First-principles data

## HfNi$_{2}$ZnAl$_{4}$ (space group I4/mmm), neutral Hf monovacancy (V$_\text{Hf}$), periodic cell with 32 atoms
PBEsol results
electronic DOS in a window of about ±0.4 eV centered on the Fermi energy: 0.401 states/eV per atom

## Co$_{8}$NiAg (space group P3m1)
PBEsol results
electronic DOS in a window of about ±0.4 eV centered on the Fermi energy: 0.915 states/eV per atom
spin polarization near the Fermi level: -54.13 %
largest on-site spin moment: 1.698 μB

## Hf$_{2}$TaSe$_{3}$Te$_{3}$ (space group P1)
rev-vdW-DF2 results
electronic DOS in a window of about ±0.4 eV centered on the Fermi energy: 0.391 states/eV per atom

## Ba$_{2}$CuZn$_{3}$Sn$_{4}$ (space group C222), Bi-for-Sn substitution (Bi$_\text{Sn}$) (site 1 of 3), substitution level 1/12
r2SCAN results
electronic DOS in a window of about ±0.4 eV centered on the Fermi energy: 0.316 states/eV per atom

## Ta$_{4}$NiAl (space group P4/mcc)
rev-vdW-DF2 results
electronic DOS in a window of about ±0.4 eV centered on the Fermi energy: 0.768 states/eV per atom

## Ca2RhPt3 (space group R-3m), neutral H interstitial, 24-atom cell
rev-vdW-DF2 results
electronic DOS in a window of about ±0.4 eV centered on the Fermi energy: 0.549 states/eV per atom

## Sr$_{4}$TaTi$_{3}$O$_{12}$ (space group Im$\bar{3}$m)
PBEsol results
electronic DOS in a window of about ±0.4 eV centered on the Fermi energy: 0.162 states/eV per atom

## Sr5Pd2In (space group Fmmm), La substituting for Sr (3-fold site), 1 in 20
PBEsol results
electronic DOS in a window of about ±0.4 eV centered on the Fermi energy: 0.609 states/eV per atom

## Mg8FePt11Pd8 (space group Cm)
LDA results
electronic DOS in a window of about ±0.4 eV centered on the Fermi energy: 0.620 states/eV per atom
spin polarization near the Fermi level: -12.16 %
largest on-site spin moment: 2.970 μB

## LaRh6Sn4 (space group P-6m2), In substituting for Sn (6-fold site), 12.5% In
optB88-vdW results
electronic DOS in a window of about ±0.4 eV centered on the Fermi energy: 0.527 states/eV per atom

## CsCl-type cobalt monosilicide (space group Pm$\bar{3}$m)
r2SCAN+rVV10 results
electronic DOS in a window of about ±0.4 eV centered on the Fermi energy: 0.494 states/eV per atom
spin polarization near the Fermi level: -64.31 %
largest on-site spin moment: 0.960 μB

## Ti$_{4}$C$_{3}$Bi (space group P6$_{3}$/mmc)
LDA results
electronic DOS in a window of about ±0.4 eV centered on the Fermi energy: 0.486 states/eV per atom

## Cd$_{3}$SnS$_{4}$ (space group P4/mmm)
r2SCAN+SOC results
electronic DOS in a window of about ±0.4 eV centered on the Fermi energy: 0.097 states/eV per atom

## PtAg3 (space group Pm-3m), Re substituting for Ag, 1 in 24
r2SCAN results
electronic DOS in a window of about ±0.4 eV centered on the Fermi energy: 0.365 states/eV per atom

## Ta$_{4}$Nb$_{2}$C$_{3}$ (space group P31m), neutral interstitial Nb (Nb$_\text{i}$), periodic cell with 27 atoms
PBEsol results
electronic DOS in a window of about ±0.4 eV centered on the Fermi energy: 0.433 states/eV per atom

## In$_{2}$GaSbP$_{2}$ (space group C2/m)
rMS-RPBEl results
electronic DOS in a window of about ±0.4 eV centered on the Fermi energy: 0.408 states/eV per atom